| Formula | Symmetry | Case | Functional | Total energy per atom referenced to zero strain [meV/atom] | ⟨σ∥⟩ (tension positive) [GPa] |
|---|---|---|---|---|---|
| Al₃InP₂As₂ | Pmm2, #25 | (010) in-plane biaxial strain of -1.5% | GFN1-xTB (tight binding) | 3.438 | -1.655 |
| MoWSi₄ | P2, #3 | (001) in-plane biaxial strain of -1% | GGA-PBEsol | 4.621 | -5.513 |
| cubic CdS | F4̄3m, #216 | (110) in-plane biaxial strain of -0.75% | Stillinger-Weber (force field) | 1.181 | -1.023 |
| Mo₃W₂Nb | C2/m, #12 | (010) in-plane biaxial strain of -0.8% | PET-MAD-S 1.6 (machine-learned potential) | 2.148 | -2.718 |